Computed values

| Formula | Symmetry | Functional | Volume per atom [Å³ per atom] |
|---|---|---|---|
| ordered Cs0.25Rb0.25Na0.5H | Cmc2_1 | DFT-r2SCAN | 24 |
| Sr2CuFeO4 (strontium copper iron oxide) | P4/mmm | r²SCAN+rVV10 | 15 |
| RbLi2AuSi4 (rubidium lithium gold silicide) | Pmmn | r²SCAN+rVV10 | 22 |
| LiUOsO6 (lithium uranium osmium oxide) | P312 | DFT-r2SCAN | 11 |